Sc3BN (Cmcm) / r2SCAN meta-GGA / bulk modulus 125 GPa
ScZnAl (Imma) / r2SCAN meta-GGA / bulk modulus 93 GPa
RuBe (Pm-3m) / DFT (PBE) / bulk modulus 223 GPa
W3ReB4 (Amm2) / r2SCAN meta-GGA / bulk modulus 365 GPa